Simulation summary

Q: What does DFT (r2SCAN) give for monoclinic Zn2GaAl (space group C2/m)?
A: The shortest center-to-vertex distance in the Al coordination polyhedron is 2.775 angstrom and the maximum first-shell bond length around aluminum is 2.812 angstrom.

Task: estimate the DFT (r2SCAN) result for monoclinic Ga2Al3O8 (space group C2/m).
Answer: shortest center-to-vertex distance in the Al coordination polyhedron 1.867 angstrom and maximum first-shell bond length around aluminum 1.956 angstrom

Task: estimate the DFT (r2SCAN) result for monoclinic Al2Se3 (space group Cc).
Answer: shortest center-to-vertex distance in the Al coordination polyhedron 2.313 angstrom and maximum first-shell bond length around aluminum 2.450 angstrom